- GaN, Rh(Ga) center, charge 0, spin 1, about C3v symmetry, nucleus: Ga with 4 N at 1.94 to 1.95 Å, 6.39 Å from the atom with the most spin, mean of 6 alike: PBEsol on HSE06 geometries (remark: the isotropic part lacks core polarization) A_iso(⁶⁹Ga) 4.36 MHz, ⁶⁹Ga anisotropic hyperfine parameter b (A∥ = a + 2b) 0.36 MHz